Task: estimate the r2SCAN result for an H atom (neighbours Ga at 1.77 Å (which has 4 O), In at 1.88 Å (5 O); nearest O at 2.42 and 2.50 Å; H at 2.00 Å) at an O vacancy holding two H (charge 0; as two H on metals; the missing O was bonded to 1 In and 2 Ga; nearest metals Ga at 2.0 Å, Ga at 2.1 Å, In at 2.4 Å, In at 2.9 Å and Ga at 3.6 Å) in a-InGaO (In:Ga = 2:1) (remark: such values missed their lab check, which had only other elements; a learned potential made the glass).
Answer: ²H quadrupole coupling constant C_Q 0.047 MHz and asymmetry ηQ of the quadrupole coupling tensor 0.56